DFT results

At the rVV10 level, a freestanding sheet of trigonal Hf<sub>2</sub>TiSe<sub>6</sub> [P-31m] (1-layer) shows an ionization potential of 5.50 eV.
According to r2SCAN meta-GGA, a neutral Se monovacancy (V<sub>Se</sub>) (site 2 of 2) in tetragonal ordered SrS<sub>0.2</sub>Se<sub>0.8</sub> [I4/mmm] (30-atom host supercell) has a mean outward shift of the defect site's first shell of neighbours of -0.013 Å and a largest shift of a host atom of 0.030 Å.
According to r2SCAN meta-GGA, the (100) facet of monoclinic TiNb<sub>4</sub> [C2/m] (film thickness 20.2 Å) has a mean distance to the nearest neighbour of 2.771 Å, a distance between the film's outermost nuclei of 18.76 Å and a shortest distance between two atoms of 2.717 Å.
According to PBEsol+D3, Si6CGe5 [C222] has a theoretical gap between filled and empty levels of 0.000 eV.
According to r2SCAN+SOC, the (001) facet of orthorhombic HfNb<sub>2</sub>Sb [Cmcm] (film thickness 5.3 Å) has a density of states within about 0.2 eV of the Fermi level of 0.932 states/eV per atom.
At the DFT (PBEsol) level, RbBe2F5 [C2] shows an energy of formation of -3.19 eV per atom.
According to DFT (PBEsol), a (11-20)-cut slab of Ca<sub>2</sub>AgAuAs<sub>2</sub> (thickness ~9 Å, Cu replacing the outermost Ag atoms) has a mean distance to the nearest neighbour of 2.595 Å, a height between the outermost atoms of 7.048 Å and a distance from a replaced site to the nearest atom of the rest of the film of 2.306 Å.
At the r2SCAN meta-GGA level, a neutral Sc monovacancy (V<sub>Sc</sub>) (next to 12 Cu, 1 Pd and 3 Sc) in trigonal Sc<sub>3</sub>PdCu<sub>8</sub> [P3m1] (36-atom host supercell) shows a mean outward shift of the defect site's first shell of neighbours of -0.032 Å and a largest shift of a host atom of 0.329 Å.
According to HSE12s, the (001) facet of orthorhombic BaSr<sub>2</sub>Pd [Cmcm] (film thickness 15.5 Å) has a density of states within about 0.2 eV of the Fermi level of 0.647 states/eV per atom.
At the r2SCAN meta-GGA level, the (11-20) facet of rhombohedral TaCoNiSi<sub>3</sub> [R3m] (film thickness 3.9 Å) shows a theoretical band gap of 0.00 eV.
At the rVV10 level, monoclinic Ge<sub>5</sub>Te<sub>6</sub> [C2/m] shows a lattice constant a of 7.417 Å, a lattice constant b of 4.217 Å and a lattice constant c of 20.75 Å.
According to DFT-LDA, a Si substitutional on Pb (Si<sub>Pb</sub>) in β-plumbic oxide [P4<sub>2</sub>/mnm] (substitution level 1/8) (remark: doubtful) has a substitution energy of -4.43 eV.
According to DFT (PBEsol), Ta substituting for Ti (site 1 of 2) in Ti4AlSiC2 [P-6m2] (1 in 16) has a density of states within about 0.4 eV of the Fermi level of 0.390 states/eV per atom.
According to r2SCAN meta-GGA, a neutral O monovacancy (V<sub>O</sub>) (2-fold site) in trigonal SrSnP<sub>2</sub>O<sub>8</sub> [P-3] (36-atom host supercell) has a theoretical widest gap near the Fermi level of 4.446 eV and a theoretical gap between filled and empty levels of 4.446 eV. Experimentally, undoped SrSnP2O8 (phase not stated) has an optical gap of 3.76 eV (UV absorption edge, UV-Vis absorption).
According to r2SCAN meta-GGA, the (010) facet of monoclinic ZrCoSi [P2<sub>1</sub>/m] (film thickness 5.7 Å) has a mean distance to the nearest neighbour of 2.402 Å, a distance between the film's outermost nuclei of 4.058 Å and a shortest distance between two atoms of 2.226 Å.
According to rMS-RPBEl, the (100) surface of SrScIn [P4/nmm] (12.3 Å film) has an electron affinity of 2.95 eV.
According to r2SCAN meta-GGA, Ga2MnWO8 [Cmmm] has a mean electron mass of 0.52 electron masses.
According to DFT (PBEsol), a neutral interstitial B atom (B<sub>i</sub>) in monoclinic La<sub>2</sub>Au<sub>7</sub>Al<sub>3</sub> [P2/m] (24-atom host supercell) has a density of states within about 0.4 eV of the Fermi level of 0.398 states/eV per atom.
According to r2SCAN meta-GGA, tetragonal Co<sub>3</sub>PtNi<sub>2</sub> [I4<sub>1</sub>/amd] has a transverse speed of sound in a polycrystal of 3.038 km/s and an elastic Debye temperature of 446.1 K.
At the LDA+SOC level, a freestanding sheet of rhombohedral AlSiTe [R-3m] (N = 2 layers) shows a mean electron mass of 0.98 electron masses.
At the r2SCAN meta-GGA level, Sn substituting for Ga (site 1 of 3) in Ga3Al5N7As [Cm] (1 in 6) shows a density of states within about 0.4 eV of the Fermi level of 0.071 states/eV per atom.
According to HSE06 hybrid DFT, the (10-10) facet of hexagonal Y<sub>3</sub>Rh<sub>2</sub>NiIn<sub>3</sub> [P-62m] (film thickness 12.8 Å) (remark: doubtful: it includes the strain energy of another functional's geometry) has a surface energy of 1.40 J/m².
At the DFT (PBEsol) level, a (100)-cut slab of Ti<sub>2</sub>Pd<sub>2</sub>In (thickness t ≈ 11 Å (ordered-cell indices), Cu substitution at the outermost Pd sites) shows a spin polarisation near the Fermi level of 2.37 % and a largest spin moment on one atom of 0.814 μB.
According to r2SCAN meta-GGA, the (010) facet of orthorhombic Sc<sub>3</sub>CoAg<sub>2</sub> [Cmmm] (film thickness 6.8 Å) has a surface energy of 1.39 J/m².